MnRh5In4 (101) surface [P4/mmm], t_film = 6.2 Å; r2SCAN; mean distance to the closest neighbouring atom 2.615 Å; height difference between the highest and lowest nuclei in the film 5.408 Å; minimum distance between any two atoms 2.506 Å
EuRu2As2, (101) film, about 8 Å thick, with P for the outermost As; PBEsol; mean distance to the closest neighbouring atom 2.463 Å; thickness between the outermost atoms 6.437 Å; nearest-neighbor distance between a substituted site and the rest of the film 2.270 Å